DFT results

compound  space group  case  functional  remark  result
initially clean Rh(100) after adsorption of 3.5 F atoms per nm²  -  in-plane supercell area: 1.15 nm2  rev-vdW-DF2//r2SCAN+rVV10  r2SCAN+rVV10 missed its lab check on level shifts  Φ 6.00 eV; modification-induced work function change, ΔΦ 0.62 eV
orthorhombic rhodium monosilicide (RhSi)  Pnma  free-standing [100] nanowire (d = 0.94 nm), 28 atoms per unit cell, composition Rh₁₄Si₁₄  PBEsol on rescaled r2SCAN geometries  this method missed its lab check on elements' work functions; partly reconstructed from the ideal cut  work function Φ 4.70 eV
cubic tantalum(III) nitride (TaN)  Fm3̄m  free-standing [100] nanowire (d = 0.43 nm), 6 atoms per unit cell, composition Ta₃N₃  r2SCAN  this method missed its lab check on elements' work functions  work function Φ 3.74 eV
Sr adatom on a free-standing 1T-TiS₂ monolayer containing a single top-layer S vacancy  -  where the adatom comes to rest from above, 2D periodic sheet model with 47 atoms  r2SCAN+rVV10  -  work function on the side with the atom 4.65 eV
RuAl(110) (Al/Ru-terminated) with an acac adlayer  -  1.01 nm² cell, acac: acetylacetonate  rev-vdW-DF2  -  Φ(θ = 1.0 nm⁻²) 4.36 eV; mean Bader partial charge summed over each adsorbate, at 1.0 adsorbates per square nanometer -1.65 e; Φ(θ = 2.0 nm⁻²) 3.53 eV; mean Bader partial charge summed over each adsorbate, at 2.0 adsorbates per square nanometer -1.61 e; Φ(θ = 3.0 nm⁻²) 3.74 eV; mean Bader partial charge summed over each adsorbate, at 3.0 adsorbates per square nanometer -1.69 e
VSi2  P6222  free-standing 1.05 nm thick (0001) film, 5 atomic layers  PBEsol on rescaled r2SCAN geometries  this method missed its lab check on elements' work functions  work function Φ 4.14 eV
adsorbate layer of CO on Ni₂Al₃(101̄1) with Al termination  -  periodic surface cell of 1.21 square nanometres  rev-vdW-DF2  a forced packing, past saturation  Φ(θ = 13.2 nm⁻²) 5.29 eV; mean Bader partial charge summed over each adsorbate, at 13.2 adsorbates per square nanometer -0.72 e
orthorhombic intermetallic Cu₃Al  Pmmn  free-standing (100) slab, 0.63 nm thick,, a shorter than b, 3 atomic layers  RPBE on rescaled r2SCAN geometries  this method missed its lab check on elements' work functions  work function Φ 4.55 eV